Crystal, Space group, Theory, Volume [Å³ per atom]
PtCo₂Cr, "P4/mmm, tetragonal", r2SCAN, 12.6
HfAuZn, P-6m2, r2SCAN, 17.4
Pt₂Ni₈Ge, "C2/m, monoclinic", r2SCAN, 11.7
SrCaY2Se4, P2/m, r²SCAN+rVV10, 25.5